Computed values

BeZn3S4 (space group P-43m) was studied in DFT-HSE06, where its energy of formation equals -1.0 eV/atom.
Within DFT-PBEsol, a neutral Cu vacancy (V_Cu) (9-fold site) in Au2Cu2Sn (space group I4mm, no. 107) (25-atom cell, from the pure elements) is found to have a defect formation energy of 0.0 eV.
Zr3Pt2Ni (space group P2_1/m, no. 11) was studied in DFT-HSE06, where its density of states within about 0.4 eV of the Fermi level equals 0.542 states/eV per atom.
Within DFT-r2SCAN, Rb2SiH5F (space group I4mm, no. 107) is found to have a mean electron mass of 0.57 m_e.
Within DFT-r2SCAN, the (100) surface of Pd4AuSn (space group C2/m) (16.7 Å film) is found to have a work function of 4.5 eV.
Within DFT-r2SCAN, Li substituting for Ge (Li_Ge) (site 1 of 2) in germanium disulfide (space group Fdd2, no. 43) (1 in 12) is found to have a lattice constant a of 10.48 Å, a lattice constant b of 23.36 Å, a lattice constant c of 8.597 Å, a mean distance from the doped site to its 4 nearest neighbours of 2.345 Å and a change in volume per atom of 4.433 %.
Within DFT-PBEsol, Si substituting for Ga in ScGaAl2N4 (space group Cmmm) (1 in 4) (remark: doubtful) is found to have a net spin moment of the cell of 0.400 μB and a largest spin moment on one atom of 0.109 μB.
Within DFT-PBEsol, TaNbPt4Al10 (space group Cmmm, no. 65) is found to have a volume of 15 Å³/atom.
W substituting for Zr (W_Zr) in YSc2ZrSb2 (space group I4mm, no. 107) (1 in 5) was studied in DFT-r2SCAN, where its density of states within about 0.4 eV of the Fermi level equals 0.882 states/eV per atom.
CdTiTeO6 (space group P312) was studied in DFT-PBEsol, where its energy of formation equals -1.8 eV/atom.
A neutral Ga-on-Mn antisite in Cu2MnGaSe4 (space group I-42m) (32-atom cell) was studied in DFT-r2SCAN, where its mean outward shift of the defect site's first shell of neighbours equals -0.039 Å and its largest shift of a host atom equals 0.064 Å.
A neutral Ta-on-W antisite (site 2 of 2) in TaW2SnS8 (space group P3m1) (36-atom cell, from the pure elements) was studied in r²SCAN+rVV10, where its defect formation energy equals -1.2 eV.
A thin (11-20)-oriented layer of SrAu2Ga2Sn (about 9 Å thick, with Cu for the outermost Au) was studied in DFT-PBEsol, where its mean distance to the nearest neighbour equals 2.651 Å, its height between the outermost atoms equals 6.884 Å and its distance from a replaced site to the nearest atom of the rest of the film equals 2.412 Å.
A neutral Al vacancy (V_Al) (5-fold site) in CaPtAuAl2 (space group P4/nmm, no. 129) (30-atom cell) was studied in DFT-HSE06, where its density of states within about 0.4 eV of the Fermi level equals 0.406 states/eV per atom.
Within DFT-r2SCAN, a (10-10) slab of CaMgPt2Al2 (space group P-3m1, no. 164) (7.6 Å film) is found to have a surface energy of 1.6 J/m2.
Within r²SCAN+rVV10, Mn substituting for Ir (Mn_Ir) in Y2IrSi2 (space group C2/m, no. 12) (1 in 6) (remark: doubtful: a missing or small moment may come from starting with too little spin, or none) is found to have a substitution energy of 1.9 eV.
Within DFT-r2SCAN, neutral antisite Ag on the Pt sublattice (Ag_Pt) in Pt2AgSn4 (space group R-3m, no. 166) (28-atom cell) is found to have a density of states within about 0.4 eV of the Fermi level of 0.346 states/eV per atom.
NbVO5 (space group Pnma, no. 62) was studied in SCAN+rVV10 (remark: doubtful: it includes the strain energy of another functional's geometry), where its energy of formation equals -2.8 eV/atom.
Fe2Ni5 (space group C2/c, no. 15) was studied in r²SCAN+rVV10, where its density of states within about 0.4 eV of the Fermi level equals 0.831 states/eV per atom, its spin polarisation near the Fermi level equals -66.78 % and its largest spin moment on one atom equals 3.108 μB.
Hf3AuN (space group Pm-3m) was studied in DFT-r2SCAN, where its density of states within about 0.4 eV of the Fermi level equals 0.518 states/eV per atom, its shear modulus (Hill average) equals 92.94 GPa, its Young's modulus (Hill average) equals 239.0 GPa, its elastic constant C11 equals 350.9 GPa, its elastic constant C12 equals 103.7 GPa and its elastic constant C44 equals 76.68 GPa.
Within PBEsol+D3, an isolated sheet of In3Ga5Se4S4 (space group Pm, no. 6) (1 layer) (remark: doubtful) is found to have an electron affinity of 4.0 eV.
Within DFT (LDA), a thin (100)-oriented layer of Al2BP3 (about 7 Å thick (on the ordered crystal's own axes), with N for the outermost P) is found to have a calculated band gap of 0.7 eV.
Vanadium substituting for Hf in HfAg3S4 (space group P-43m, no. 215) (1 in 4) was studied in AM05, where its density of states within about 0.4 eV of the Fermi level equals 0.590 states/eV per atom.
A neutral Pt vacancy (V_Pt) (site 2 of 2) in Ba2Pt3 (space group C2/c, no. 15) (30-atom cell) was studied in DFT-r2SCAN, where its density of states within about 0.4 eV of the Fermi level equals 0.352 states/eV per atom.
Within DFT-HSE06, Cl substituting for O (Cl_O) (next to 1 Cr and 2 Sc) in Sc2IrCrO8 (space group Cmmm, no. 65) (12.5% Cl) (remark: doubtful) is found to have a net spin moment of the cell of 0.000 μB and a largest spin moment on one atom of 2.183 μB.
Within rVV10, neutral antisite Fe on the Al sublattice (Fe_Al) (site 3 of 3) in FeIr4Al3 (space group P4/mmm, no. 123) (32-atom cell) is found to have a density of states within about 0.4 eV of the Fermi level of 0.704 states/eV per atom, a spin polarisation near the Fermi level of -65.36 %, a net spin moment of the cell of 21.23 μB and a largest spin moment on one atom of 3.094 μB.
Within DFT-r2SCAN, a thin (010)-oriented layer of barium disilicide (about 8 Å thick, with La for the outermost Ba) is found to have a calculated band gap of 0.0 eV.
Within optB88-vdW, Pb substituting for Si in Ta2Si (space group I4/mcm) (1 in 8) (remark: doubtful: it includes the strain energy of another functional's geometry) is found to have a substitution energy of 4.8 eV.
Se substituting for Br (Se_Br) (site 1 of 3) in KTl4Br5 (space group Immm, no. 71) (1 in 15) was studied in LAK (remark: doubtful: it includes the strain energy of another functional's geometry), where its substitution energy equals 2.9 eV.
Within DFT-r2SCAN, a neutral Mg vacancy (5-fold site) in Mg2CuTeO6 (space group P1) (30-atom cell, from the pure elements) (remark: doubtful) is found to have a defect formation energy of 8.5 eV.
A (10-10) slab of SrNiCu2Ga4 (space group R-3m, no. 166) (3.6 Å film) was studied in DFT-HSE06 (remark: doubtful: it includes the strain energy of another functional's geometry), where its surface energy equals 1.1 J/m2.
Within MEAM (force field), PdNi (space group C2/m, no. 12) (remark: without LO-TO splitting) is found to have a top optical phonon of 245 cm-1.